First-principles data

Within r2SCAN+rVV10, palmierite-type Ba3V2O8(0001) on hexagonal ZnO(11-20) is found to have a work of separation W_sep of 0.785 J/m², a closest atomic contact across the interface of 2.00 Å and an interfacial dipole of -2.40 eV.